- (130) ThSn2 surface in Cmcm: GGA-PBE γ_surf 0.94 J/m2
- Be-doped (10^19.62 cm⁻³) GaSb alloyed with 46% GaAs and grown at 700 °C with an anion share of 0.59: r²SCAN log10 of the solid solubility limit in atoms/cm³ 20.54, dopant supersaturation -0.475 eV
- NdAuO2 in P63/mmc: r2SCAN meta-GGA calculated density 8.37 g/cm3, ΔE vs. competing phases 80 meV per atom
- HfGeS4 in P2/m: HSE06 hybrid DFT theoretical energy band gap 1.47 eV
- (112) Pd4PbBi2P surface in Imm2: r2SCAN meta-GGA γ_surf 0.67 J/m2
- (0001) Rh2Cu surface in P-3m1: PET-MAD, on a structure that it relaxed and DFT didn't C adsorption energy from a machine-learned potential (structure relaxed with the same potential) 3.65 eV, CH3 adsorption energy from relaxation with a machine-learned potential 0.52 eV, MLP-predicted Ead of C minus that of CH3 on the MLP-relaxed structure 3.13 eV
- (111) BaPtAl surface in P213: r2SCAN meta-GGA γ_surf 0.83 J/m2
- CaY2CF4 in R-3m: r2SCAN meta-GGA theoretical smallest valence-to-conduction band separation at the same k-point 1.79 eV
- Ra2Sc2O5 in P4/mmm: r2SCAN meta-GGA calculated density 6.98 g/cm3, ΔE vs. competing phases 50 meV per atom, cohesive energy 6.08 eV atom⁻¹
- omeiite (OsAs2) in Pnnm, (101) surface: r²SCAN+rVV10 γ_surf 1.78 J/m2
- (211) HoNi4P2 surface in P42/mnm: RPBE energy of hydrogen adsorption with the revised Perdew–Burke–Ernzerhof (RPBE) functional -0.57 eV, CH3 adsorption energy (RPBE) 0.67 eV, E_ads(H) − E_ads(CH3) (RPBE) -1.24 eV
- ZrTaS4 in P2/m: r²SCAN+rVV10 calculated density 5.29 g/cm3, ΔE vs. competing phases 42 meV per atom, cohesive energy 5.90 eV atom⁻¹, electronic density of states at the Fermi level N(EF) 0.36 per eV per atom